1. dissociation of Al(iPr-AMD)(CH3)* into Al(CH3)* and iPr-AMD* on the Al/Ni-terminated NiAl(110) surface, iPr-amd: N,N'-diisopropylacetamidinate: harmonic transition-state theory on optB88-vdW//rev-vdW-DF2 (remark: the same calculation in rev-vdW-DF2 missed its lab check on barriers; DFT didn't follow the whole path) log10 of the forward rate constant in s⁻¹ (200 °C) 4.2, log10 of the forward rate constant in s⁻¹ (300 °C) 5.8, log10 of the forward rate constant in s⁻¹ (400 °C) 6.9, log10 of the backward rate constant in s⁻¹ (300 °C, per site at unit coverages) 8.7
2. diamond cubic Si (space group Fd-3m), interstitial Y, in its lowest form at each charge: DFT-HSE06 (remark: the spin is unsure) transition level above the valence band top at a hydrostatic volume change of -1.5% (+1/0) 0.905 eV, transition level above the valence band top at a hydrostatic volume change of +1.5% (+1/0) 0.955 eV, transition level above the valence band top at -2% biaxial strain in the (001) plane in the most favourable orientation (+1/0) 0.869 eV, transition level above the valence band top at -1% strain under uniaxial stress along [110] in the most favourable orientation (+1/0) 0.852 eV, transition level above the valence band top at +1% strain under uniaxial stress along [110] in the most favourable orientation (+1/0) 0.915 eV